Q: What does HSE06+rVV10 on r²SCAN+rVV10 geometries give for one Mo atom on free-standing graphene with a Stone-Wales defect (remark: not checked against measurements; assumes that the spin changes freely)?
A: The out-of-plane migration barrier through the layer from the landing site is 3.18 eV.

Q: What does HSE06+rVV10 on r²SCAN+rVV10 geometries give for one Sr atom on defect-free freestanding single-layer 1H-MoTe2 (remark: not checked against measurements; assumes that the spin changes freely)?
A: The out-of-plane migration barrier through the layer from the landing site is 2.60 eV.

Task: estimate the r²SCAN+rVV10 on rev-vdW-DF2 geometries result for 1H-NbS2 monolayer, free-standing, with one top-side S point vacancy and one Co atom (remark: not checked against measurements; a trap on the path costs more to leave; assumes that the spin changes freely; noisy, as this method makes the sheet falsely magnetic).
Answer: penetration barrier from above, relative to the landing site 1.62 eV and through-sheet diffusion barrier from below, starting at the landing site 1.93 eV

Q: What does r²SCAN+rVV10 give for Ru adatom on free-standing 1H-MoS2 monolayer with a θ = 21.8° 5-7 tilt GB featuring S-S bonds (remark: not checked against measurements; a trap on the path costs more to leave; assumes that the spin changes freely; leaving the opening costs more)?
A: The out-of-plane migration barrier through the layer from the landing site is 0.30 eV.

Task: estimate the r²SCAN+rVV10 result for one Cu atom on free-standing pristine monolayer 1H-MoS2, at 4% biaxial tension (remark: not checked against measurements).
Answer: out-of-plane migration barrier through the layer from the landing site 2.60 eV

Q: What does r²SCAN+rVV10 give for single Cr atom on unsupported 1H-phase MoSe2 monolayer with a Mo vacancy and three of the Se atoms bonded to it also missing, cut from the upper face (remark: not checked against measurements; leaving the opening costs more)?
A: The penetration barrier from above, relative to the landing site is 0.93 eV and the through-sheet diffusion barrier from below, starting at the landing site is 0.93 eV.

Q: What does RPBE on r²SCAN+rVV10 geometries give for one Mn atom on free-standing monolayer 1T-SnS2 with two S vacancies, one in each face and as close as they can be (remark: not checked against measurements)?
A: The out-of-plane migration barrier through the layer from the landing site is 1.35 eV.

Q: What does rev-vdW-DF2 on r²SCAN+rVV10 geometries give for Mg (single atom) / free-standing pristine 1L 1T-ZrS2 (remark: not checked against measurements; may not be converged)?
A: The out-of-plane migration barrier through the layer from the landing site is 3.37 eV.

Task: estimate the HSE06-D3(BJ) on r²SCAN+rVV10 geometries result for one F atom on free-standing monolayer 1H-MoS2 with O in place of one S of the upper face (remark: r2SCAN+rVV10 missed the one such barrier measured; the atom probably desorbs more easily than it passes; partly strain, at r2SCAN+rVV10's lattice constant).
Answer: barrier to pass through the sheet from where it lands (from above) 3.29 eV and barrier to pass through the sheet from where it lands (from below) 3.27 eV

Q: What does RPBE on rev-vdW-DF2 geometries give for single Mg atom on freestanding 1H-phase NbS2 monolayer with two S vacancies on opposite faces at nearest sites (remark: not checked against measurements)?
A: The out-of-plane migration barrier through the layer from the landing site is 1.78 eV.

Q: What does rev-vdW-DF2 on r²SCAN+rVV10 geometries give for a single Ag adatom on suspended single-layer 1H-MoS2 containing one S vacancy in its upper face, at 2% biaxial tension (remark: not checked against measurements)?
A: The penetration barrier from above, relative to the landing site is 5.02 eV and the through-sheet diffusion barrier from below, starting at the landing site is 3.54 eV.

Task: estimate the rev-vdW-DF2 on r²SCAN+rVV10 geometries result for one Br atom on suspended graphene with a hexagonal hexavacancy whose 6 edge carbons are substituted with O (remark: r2SCAN+rVV10 missed the one such barrier measured; the atom probably desorbs more easily than it passes; partly strain, at r2SCAN+rVV10's lattice constant).
Answer: sheet-crossing barrier Eb referenced to the landing site 1.40 eV

Task: estimate the RPBE on r²SCAN+rVV10 geometries result for Al on free-standing pristine 1L 1H-WSe2 under +6% biaxial strain (tensile) (remark: not checked against measurements; a trap on the path costs more to leave).
Answer: out-of-plane migration barrier through the layer from the landing site 1.32 eV

Task: estimate the rev-vdW-DF2 on r²SCAN+rVV10 geometries result for P/h-BN (one atom on a free-standing monolayer with a single N vacancy) (the relaxed defect's two sides differ, and one is called the upper) (remark: r2SCAN+rVV10 missed the one such barrier measured; only between two bound sites, not for getting free; leaving the opening costs more; partly strain, at r2SCAN+rVV10's lattice constant).
Answer: barrier to pass through the sheet from where it lands (from above) 2.31 eV and barrier to pass through the sheet from where it lands (from below) 2.31 eV

Task: estimate the RPBE on r²SCAN+rVV10 geometries result for Ag (single atom) / free-standing pristine 1L 1T-TiS2 (remark: not checked against measurements).
Answer: out-of-plane migration barrier through the layer from the landing site 2.82 eV

Task: estimate the rev-vdW-DF2 on r²SCAN+rVV10 geometries result for W on free-standing pristine 1L 1H-MoS2 under +2% biaxial strain (tensile) (remark: not checked against measurements).
Answer: out-of-plane migration barrier through the layer from the landing site 1.87 eV